First-principles data

| compound | symmetry | case | method | median phonon mean free path for heat conduction [nm] | median speed of heat-carrying phonons [km/s] | median τ of heat-carrying phonons [ps] |
|---|---|---|---|---|---|---|
| orthorhombic Sr₃TaP₃O | Pnma, orthorhombic | absolute temperature 300 K | r²SCAN+rVV10 | 55 | 2.2 | 20 |
| monoclinic Sm₂(CN₂)₃ | C2/m, monoclinic | absolute temperature 600 K | r2SCAN | 16 | 2.8 | 4.9 |
| Ba2ScHO3 | I4mm | at 600 K | r2SCAN | 26 | 2.7 | 9.3 |
| CaV4O9 | P4/n | at 600 K | r²SCAN+U | 20 | 3.2 | 4.8 |
| Y2TeSe2 | Immm | at 300 K | r²SCAN+rVV10 | 20 | 2.1 | 10 |
| IrSiS | P21/c | at 300 K | r2SCAN | 200 | 3.0 | 63 |
| NbRuSb half-Heusler | - | absolute temperature 600 K | r2SCAN | 31 | 2.8 | 8.4 |
| Ba2La2Mn4O11 | Cmmm | at 600 K | r²SCAN+U | 17 | 3.1 | 4.4 |
| triclinic MgCrV(PO₄)₂F₂ | P1̄, triclinic | absolute temperature 300 K | r²SCAN+U | 16 | 3.5 | 4.7 |
| Ca3AlAs3 | Pnma | at 600 K | r2SCAN | 7.6 | 2.4 | 3.1 |
| Ba2MgF6 | P-3m1 | at 300 K | r2SCAN | 5.0 | 2.2 | 2.1 |
| monoclinic La₁₅GdO₂₄ | C2, monoclinic | absolute temperature 600 K | r2SCAN | 41 | 2.6 | 11 |